When Pd9MnW2 in #123 is calculated with PBEsol, the density of states within about 0.4 eV of the Fermi energy is 0.908 states/eV per atom, the spin polarisation in the vicinity of the Fermi level is 7.45 %, the G_VRH is 87.69 GPa, the isotropic Young's modulus in the Voigt–Reuss–Hill (VRH) scheme is 231.6 GPa, the C11 is 300.8 GPa and the C12 is 176.6 GPa.

When Hg2NI in P63/mmc (on the lattice of Hg2NBr) is calculated with HSE06, the theoretical band gap Eg is 1.78 eV.

We ran PBEsol on Pb4STe3 in #166 (R3m configuration, 25% heteroatomic pairs) and found that its atomic volume is 31.3 Å³ per atom.

When Sn2CrHf6 in #189 (biaxially strained by +1.2% in the (10-10) plane) is calculated with PBEsol, the power reflection coefficient at 589 nm is 51.50 %, the n(589 nm) is 3.456, the k at 589 nm is 2.940, the n(193 nm) is 1.776 and the k at 193 nm is 2.252.

We ran HSE06 on Au3Ni12Co in #123 (keeping the CoNi12Cu3 lattice) (remark: doubtful: the cell isn't fully relaxed) and found that its density of states within about 0.4 eV of the Fermi energy is 0.365 states/eV per atom, its spin polarisation in the vicinity of the Fermi level is -46.51 % and its largest single-site spin moment (m_max) is 2.234 μ_B.

We ran LDA on CdPb4S3Se2 in #160 and found that its me* is 0.14 m₀.

When AlAuCo in #216 is calculated with LDA (remark: not the ground state), the density of states within about 0.2 eV of the Fermi energy is 1.939 states/eV per atom, the average electron speed at the Fermi level is 1.632 10⁵ m/s, the spin polarisation in the vicinity of the Fermi level is -75.44 % and the largest single-site spin moment (m_max) is 1.386 μ_B.

We ran PBEsol on HgZn4S4Te in #8 and found that its me* is 0.10 m₀.

We ran r2SCANh on Zn4SiGe3O12 in Cm and found that its theoretical smallest direct gap is 4.330 eV.

When Hf2GeSiO8 in #10 is calculated with r2SCAN, the ΔHf is -3.01 eV atom⁻¹.

We ran WC on L12-ordered Pt3Co (-0.5% strain applied along the [001] axis) and found that its μ_orb of the most magnetic element is 0.059 μ_B.

When TiBiO3 in #167 is calculated with r2SCAN, the density of states within about 0.2 eV of the Fermi energy is 0.388 states/eV per atom.